ZrS2 [P42/nmc] by PBEsol => ΔE_f -1.4 eV atom⁻¹ [experimental value: ZrS2 (hexagonal, P-3m1): formation enthalpy = -577.4 kJ/mol (298 K)]